* Sr3Ga3Ge2NbO14 (#150), Al_Ga, 1-in-6 replacement: DFT-PBEsol substitution energy -2.8 eV
* Li2SrSnSe4 (#121), Li_i[0], 32-atom supercell, referenced to the pure elements: DFT-PBEsol formation energy -0.1 eV